ordered Cd₀.₈Mg₀.₂Se₀.₁S₀.₁Te₀.₈ [P1] by PET-OMat-S+D3(BJ) (machine-learned potential) -> transverse wave speed cT in a polycrystalline solid 1.541 km/s, θD from elastic constants 161.9 K
Fe2CoNi2 [R-3m] by DFT (PBEsol) -> transverse wave speed cT in a polycrystalline solid 2.745 km/s, θD from elastic constants 416.2 K
Ca3Y3As2PS3 [Cm] by r2SCAN meta-GGA -> transverse wave speed cT in a polycrystalline solid 3.529 km/s, θD from elastic constants 403.0 K
Ti₂Nb₄Mo₈AlAg [C2/m] by DFT (PBEsol) -> transverse wave speed cT in a polycrystalline solid 2.675 km/s, θD from elastic constants 356.9 K
Sn7GeSi6C2 [Pm] by SevenNet-l3i5 (machine-learned potential) -> transverse wave speed cT in a polycrystalline solid 2.220 km/s, θD from elastic constants 255.8 K
FrAgSnCl4F2 [C2] by DFT (PBEsol) -> transverse wave speed cT in a polycrystalline solid 1.011 km/s, θD from elastic constants 109.2 K
ordered CdSn₀.₅Ge₀.₅PAs [C2] by MACE-MPA-0 (machine-learned potential) -> transverse wave speed cT in a polycrystalline solid 1.951 km/s, θD from elastic constants 220.1 K
Lu₅ScSe₄S₄ [P1] by MACE-MPA-0 (machine-learned potential) -> transverse wave speed cT in a polycrystalline solid 2.247 km/s, θD from elastic constants 257.4 K
Na₂ThAg₂Se₄ [C2/m] by DFT (PBEsol) -> transverse wave speed cT in a polycrystalline solid 1.468 km/s, θD from elastic constants 169.3 K
ordered Hg₀.₄Mg₀.₆S₀.₂Te₀.₄Se₀.₄ [Pm] by MACE-MPA-0 (machine-learned potential) -> transverse wave speed cT in a polycrystalline solid 1.719 km/s, θD from elastic constants 183.1 K
ordered Cs₀.₇₅Rb₀.₂₅BrF [Amm2] by PET-MAD-S 1.6 (machine-learned potential) -> transverse wave speed cT in a polycrystalline solid 1.409 km/s, θD from elastic constants 151.2 K
SrPd₂As₃P [Imm2] by DFT (PBEsol) -> transverse wave speed cT in a polycrystalline solid 1.736 km/s, θD from elastic constants 209.6 K
BaSr₂Te₃ [C2/c] by HSE12s -> transverse wave speed cT in a polycrystalline solid 2.042 km/s, θD from elastic constants 197.9 K
Fe₅Co₃Pt₂ [P4/mmm] by DFT (PBEsol) -> transverse wave speed cT in a polycrystalline solid 2.828 km/s, θD from elastic constants 411.5 K
GdCuGe [P6₃/mmc] by r2SCAN meta-GGA -> transverse wave speed cT in a polycrystalline solid 2.598 km/s, θD from elastic constants 318.6 K
Cu3VSe3S [R3m] by MACE-MPA-0+D3(BJ) (machine-learned potential) -> transverse wave speed cT in a polycrystalline solid 2.255 km/s, θD from elastic constants 273.5 K